Simulation summary

With r²SCAN, we obtain for Ir2CoPdSi2 (P3m1) (on the lattice of Ir2CoNiSi2) a mean density of states in a window of roughly ±0.4 eV centred on EF of 0.439 states/eV per atom, a spin polarization near the Fermi level of -16.97 % and a maximum site-projected spin moment of 1.413 Bohr magnetons.